Computed values

When the (110) face of InGa2N3 (Cmc21) (slab: large) is calculated with the study of adsorption in HSE06 (starting from r2SCAN's structures), the CO adsorption energy (HSE06) is -0.80 eV.